Computed values

At the r2SCAN level, tetragonal Na4Ag3Al10Si4 [P4/nmm, #129] shows a formation energy from the elements of -0.07 eV per atom.
At the r²SCAN+rVV10 level, tetragonal YSbTe [P4/nmm, #129] shows a formation energy from the elements of -1.32 eV per atom.
At the r2SCAN level, monoclinic Cs4Al2O4(O2) [P2/m, #10] shows a formation energy from the elements of -2.18 eV per atom.
At the r2SCAN level, Cr2IrB6 [Cmcm] shows a formation energy from the elements of -0.30 eV per atom.
At the r²SCAN+rVV10 level, orthorhombic CsBaP [Pnma, #62] shows a formation energy from the elements of -0.93 eV per atom.
As measured, UB12 (Fm-3m) has a formation enthalpy of -103.5 kcal/mol (298 K). At the r2SCAN level, cubic UB12 [Fm-3m, #225] shows a formation energy from the elements of -0.28 eV per atom.
At the HSE06 level, BaCuBSe3 [P21] shows a formation energy from the elements of -0.93 eV per atom.
At the r2SCAN level, Mg2ThSiN4 [P3121] shows a formation energy from the elements of -1.28 eV per atom.
At the HSE06 level, tetragonal B2AsP [I-42d, #122] shows a formation energy from the elements of -0.29 eV per atom.
At the r2SCAN level, orthorhombic LaScSe3 [Pnma, #62] shows a formation energy from the elements of -2.18 eV per atom.
According to r²SCAN+rVV10, trigonal GaGe2SbTe6 [P-31c, #163] has a formation energy from the elements of -0.14 eV per atom.
According to r2SCAN, tetragonal NiMn5N5 [P4/nmm, #129] has a formation energy from the elements of -0.50 eV per atom.